Mn2MoWPt2Ni2 (Fmmm); vdW-DF2 (remark: doubtful: it includes the strain energy of another functional's geometry); formation energy: 0.02 eV/atom
D022 VPd₃, Fe_Pd defect (site 2 of 2), 1 in every 24 substituted; OFR2 (remark: doubtful: it includes the strain energy of another functional's geometry); substitution energy: 0.53 eV
VCo₅ (#65), (010)-oriented surface, t_film = 10.5 Å; PBEsol+SOC (remark: doubtful); density of states within about 0.2 eV of the Fermi level: 1.246 states/eV per atom; largest spin moment on one atom: 1.212 μB; largest orbital moment on one atom, in size: 0.078 μB
Ti₂WAgAl₈ (#99), Cd_Al defect (next to 8 Al and 4 W), 1 in every 16 substituted; DFT-PBEsol (remark: doubtful: two programs disagree under PBEsol); net spin moment of the cell: 0.000 μB
Zn6Se5Te (P31m), neutral Te-on-Se antisite (site 2 of 2), 36-atom cell, from the pure elements; PET-OMat-S (machine-learned potential); formation energy: 0.65 eV
InGaB₂As₄ (#1); DFT-HSE06; volume: 18.9 Å³/atom
BaTiNiAs₂, (100) thin film, about 12 Å thick, with zirconium in place of the outermost titanium; DFT-PBEsol; mean distance to the nearest neighbour: 2.593 Å; height between the outermost atoms: 10.22 Å; distance from a replaced site to the nearest atom of the rest of the film: 2.558 Å
FrGaP (#71), (100)-oriented surface, t_film = 3.9 Å; DFT-HSE06; electron affinity: 1.70 eV
NiCuSn₂ (#164), (101̄0)-oriented surface, t_film = 13.9 Å; DFT-r2SCAN; density of states within about 0.2 eV of the Fermi level: 0.461 states/eV per atom
Pd₂NiGe₄ (#166), (112̄0)-oriented surface, t_film = 5.8 Å; HSE12s; work function: 4.81 eV
Sc₂CoSi₂ (#12), V_Sc⁰ defect (6-fold site), 30 atoms per supercell; rev-vdW-DF2; density of states within about 0.4 eV of the Fermi level: 0.650 states/eV per atom
CrCo₂ (#11); DFT-PBEsol; density of states within about 0.4 eV of the Fermi level: 1.168 states/eV per atom
Ti₅P₃ (#193), titanium-site vanadium (5-fold site), 1 in every 20 substituted; DFT-HSE06 (remark: doubtful: the cell isn't fully relaxed); substitution energy: 0.65 eV
hexagonal MnCoGe (P63/mmc), Fe substituting for Mn, 8.33% Fe; r2SCAN+rVV10; density of states within about 0.4 eV of the Fermi level: 0.485 states/eV per atom; spin polarisation near the Fermi level: -12.89 %; net spin moment of the cell: 51.23 μB; largest spin moment on one atom: 3.663 μB
TiCo₂Pt (#123); DFT-HSE06; elastic constant C44: 192.0 GPa; Poisson's ratio (Hill average): 0.243
Cd₂SnSe₄ (#82); DFT-PBEsol; volume: 27.7 Å³/atom
Pt₃Au (#123), (110)-oriented surface, t_film = 3.9 Å; DFT-PBEsol; surface energy: 2.04 J/m2
BaLaNO (#29); DFT-PBEsol; volume: 22.9 Å³/atom
ScAgGa (#157), Au_Ag defect (next to 3 Ga and 6 Sc), 1 in every 9 substituted; DFT-HSE06; substitution energy: -1.21 eV
Y₆S₃Te₂Se₄ (#1); MACE-MPA-0+D3(BJ) (machine-learned potential); formation energy: -1.81 eV/atom
YbRu₂Si₂ (#139), (100)-oriented surface, t_film = 8.3 Å; r2SCAN+rVV10; work function: 4.40 eV
Hf2TaNbGe2 (Immm), (001) surface, 7.3 Å film; N12; work function: 3.02 eV
Ge3Si2C (P3m1), (11-20) surface, 5.6 Å film; DFT-r2SCAN; density of states within about 0.2 eV of the Fermi level: 0.241 states/eV per atom
Nb₅In (#123), (110)-oriented surface, t_film = 7.2 Å; DFT-r2SCAN; density of states within about 0.2 eV of the Fermi level: 1.324 states/eV per atom
YBiO₂F₂ (#115), Y_Bi⁰ defect, 24 atoms per supercell; DFT-HSE06; computed widest gap near the Fermi level: 4.067 eV; computed gap between filled and empty levels: 4.067 eV
AgInZrTe₃ (#11), (010)-oriented surface, t_film = 4.1 Å; DFT-r2SCAN; surface energy: 0.24 J/m2
SrCa₅Zn₄ (#123), (110)-oriented surface, t_film = 5.2 Å; DFT-HSE06; work function: 2.90 eV
MnIn₂GeO₆ (#146), Sb_Mn defect, 1 in every 4 substituted; DFT-r2SCAN; substitution energy: 4.30 eV
SrAl₂O₄ (#40), N_O defect (site 1 of 3), 12.5% N doping; DFT-HSE06; lattice constant a: 8.550 Å; lattice constant b: 8.929 Å; lattice constant c: 5.211 Å; mean distance from the doped site to its 2 nearest neighbours: 1.848 Å; change in volume per atom: 2.724 %
Ag4AlGa (Pmc21); AM05; density of states within about 0.4 eV of the Fermi level: 0.281 states/eV per atom
Pt₂Ni₂CuRu₃ (#107); MACE-MPA-0 (machine-learned potential); volume: 13.4 Å³/atom
hexagonal K₃Bi (#194), (0001)-oriented surface, t_film = 16.3 Å; DFT-r2SCAN; surface energy: 0.20 J/m2